First-principles data

Compound & Space group & Case & Functional & Remark & Result \\
\hline
BaZnO2 (barium zinc oxide) & Pna21, orthorhombic & (110) slab, film thickness 9.6 Å & PBEsol & - & electron affinity 1.27 eV \\
In4AlAsSb4 & P1, triclinic & In-site Pb (Pb_In) (site 4 of 4), 1/12 substitution & HSE06 & doubtful: it includes the strain energy of another functional's geometry & substitution energy 1.14 eV \\
MgPbSnS3 & P3m1, trigonal & (11-20) slab, film thickness 9.9 Å & LDA & doubtful: it includes the strain energy of another functional's geometry & γ_surf 0.57 J/m^2 \\
MnBr2 (manganous bromide) & P63mc, hexagonal & neutral Br-site vacancy (V_Br) (site 2 of 2), simulation box of 24 atoms & LDA & - & net spin magnetisation per cell 39 μB; maximum site-projected spin moment 4.337 μB \\
MgPdNiIn & F-43m, cubic & - & PBEsol & - & electronic density of states near the Fermi level (within about 0.4 eV) 0.500 states/eV per atom; Voigt–Reuss–Hill shear modulus 33.41 GPa; Hill Young's modulus E_H 91.96 GPa; elastic modulus C11 135.2 GPa; elastic modulus C12 117.8 GPa; elastic modulus C44 74.64 GPa \\
YTiNbIr2 & I-4m2, tetragonal & - & PET-OMAD-S (machine-learned potential) & - & Voigt–Reuss–Hill shear modulus 44.74 GPa; Hill Young's modulus E_H 122.7 GPa; elastic modulus C11 213.1 GPa; elastic modulus C12 137.4 GPa; elastic modulus C13 119.4 GPa; elastic modulus C33 250.3 GPa \\
Pb4SSe2Te & C2/m, monoclinic & (001) slab, film thickness 14.2 Å & r²SCAN & - & calculated smallest valence-to-conduction band gap at the same k-point 1.506 eV \\
MgCu2SnTe4 & I-42m & - & r²SCAN & - & a-axis lattice constant 6.234 Å; length of lattice vector c 12.35 Å \\
ScNi2Cu4 & I4/mmm & Ta substituting for Sc, 1 in 4 & PBEsol & - & substitution energy 1.78 eV \\
ε-molybdic anhydride & - & Mo-site Ru (Ru_Mo), 1/8 substitution & r2SCAN+rVV10 & - & substitution energy 5.57 eV \\
Ac2CoCuO6 & C2/m, monoclinic & - & HSE06 & - & maximum site-projected spin moment 1.049 μB \\
CdClI & P21/m, monoclinic & 2D sheet, 3-layer stack & r2SCAN+D3(BJ)+SOC & - & calculated smallest valence-to-conduction band gap at the same k-point 3.025 eV \\
MnPt2Se6 & C2/m, monoclinic & 2D sheet, 1 monolayer & HSE06 & - & VBM depth below vacuum 5.67 eV \\
MnNi5 & - & (10-10) film, about 7 Å thick ({11-20} on the underlying hexagonal axes), with Pt for the outermost Ni & HSE06 & - & electronic density of states near the Fermi level (within about 0.2 eV) 0.301 states/eV per atom; spin polarisation of the electronic states near the Fermi level -30.38 %; maximum site-projected spin moment 4.020 μB \\
BaSi2 (barium silicide) & C2/m, monoclinic & Si-site Ge (Ge_Si) (site 2 of 2), 1/16 substitution & PBEsol & doubtful: the average over energy may be far from the value at the Fermi level itself, and can even change the other way & electronic density of states near the Fermi level (within about 0.4 eV) 0.417 states/eV per atom \\
BaSrNi2O6 & P-6m2, hexagonal & - & r²SCAN & doubtful: the cell and its end members may not have kept one structure & BaNiO3–SrNiO3 mixing energy (P63/mmc endmembers as reference) 12.76 meV/atom \\
Sc4InAl2N7 & Cm, monoclinic & neutral Sc-site vacancy (V_Sc) (site 4 of 4), 42-atom supercell, referenced to the pure elements & HSE06 & - & E_form 10.49 eV \\
Ca4S3OCl4 & C2 & - & r2SCAN+D3(BJ) & - & ΔE_f -2.25 eV atom⁻¹ \\
WIr2Ga & - & (110) film, about 10 Å thick, with Al for the outermost Ga & HSE06 & - & work function φ 4.79 eV \\
AlB2-type zirconium boride & - & - & r²SCAN & - & electronic density of states near the Fermi level (within about 0.2 eV) 0.102 states/eV per atom \\
Ge4C & - & (11-20) film, about 7 Å thick ({110} on the underlying cubic axes), with Si for the outermost Ge & PBEsol & - & average nearest-neighbour interatomic distance 2.126 Å; thickness between the outermost atoms 6.417 Å; nearest-neighbour distance from a substitution site to the rest of the slab 2.376 Å \\
Pd5Te & C2/m, monoclinic & (110) slab, film thickness 9.2 Å & optB86b-vdW & - & work function φ 5.07 eV \\
NiAs-type AlP & P63/mmc & neutral P vacancy, 48-atom cell & LDA & - & electronic density of states near the Fermi level (within about 0.4 eV) 0.153 states/eV per atom \\
LaPd2Sn2 & C2/m, monoclinic & (010) slab, film thickness 3.4 Å & HSE06 & - & work function φ 4.03 eV \\
Na2AgAsS4 & I-4 & - & SevenNet-l3i5 (machine-learned potential) & - & frequency of the lowest Γ-point optical mode (negative values denote imaginary frequencies) 35.30 cm^-1 \\
Co3AgCu2 & Pm, monoclinic & - & BLYP & - & electronic density of states near the Fermi level (within about 0.4 eV) 0.982 states/eV per atom; spin polarisation of the electronic states near the Fermi level -69.54 %; maximum site-projected spin moment 1.651 μB \\
Rb2LiAlF6 & P-3m1, trigonal & (11-20) slab, film thickness 5.9 Å & SevenNet-l3i5 (machine-learned potential) & - & γ_surf 0.24 J/m^2 \\
Ni6Cu3Sn2Sb & P-3m1, trigonal & (10-10) slab, film thickness 7.2 Å & r2SCAN+rVV10 & - & calculated bandgap energy 0.00 eV \\
Y4Pd3Cu & Pmm2 & neutral Y vacancy (next to 1 Cu and 6 Pd), 32-atom cell & LDA & - & electronic density of states near the Fermi level (within about 0.4 eV) 0.691 states/eV per atom \\
KPH & P1, triclinic & - & PBEsol & - & electron band mass 0.48 m_0 \\
Sr2TaNbN2O4 & I4, tetragonal & - & TPSS & doubtful: the pseudopotential, basis or grid may have caused an error & ΔE_f -2.31 eV atom⁻¹ \\
Na2TlPO4 & I-42m, tetragonal & - & r2SCAN+D3(BJ) & - & atomic volume 14.2 A^3/atom \\